[PET-MAD-S 1.6 (machine-learned potential)] CdIn2Te4 [Fmm2]: energy relative to the I-4 order = 3.350 meV/atom
[PET-MAD-S 1.6 (machine-learned potential)] LaZr3Si4 [Pm]: lowest optical phonon at the zone centre (negative if imaginary) = 120.9 cm⁻¹
[DFT-LDA] HgZnSSe [P3m1], +0.8% biaxial strain in the (0001) plane: volume = 23.4 Å³ per atom
[MACE-MPA-0 (machine-learned potential)] Al3As2Sb [Imm2], +1% axial strain in the [010] direction: volume = 25.3 Å³ per atom
[PET-OMat-S (machine-learned potential)] ordered W0.5Mo0.5Co [Cmmm]: lowest optical phonon at the zone centre (negative if imaginary) = 70.81 cm⁻¹
[DFT-LDA] TaSiCSn [Pmm2] (remark: doubtful): density of states within about 0.2 eV of the Fermi level = 0.541 states/eV per atom
[PET-OMat-S (machine-learned potential)] Zr3Nb2WN6 [Cmmm]: formation energy = -1.18 eV per atom
[RPBE] TiWO5 [Pmn21]: calculated smallest direct gap = 2.095 eV
[GW (G0W0 from PBE)] CaCN2 [R-3m]: calculated smallest direct gap = 6.104 eV
[DFT (PBEsol)] Ta2O5 (tantalum pentoxide) [Cmmm]: density = 7.584 g/cm³, mean distance to the nearest neighbour = 1.936 Å, lattice constant a = 3.845 Å, lattice constant b = 13.02 Å, lattice constant c = 3.865 Å, shortest distance from Ta to another atom = 1.903 Å; vs measured: Ta2O5 (α, orthorhombic (low)): density 8.3 g/cm³
[HSE06@PBE] Sb2Te3, sheet: electron affinity = 3.85 eV
[DFT-LDA] FeCoB [Ima2]: magnetic moment = 0.90 μB per atom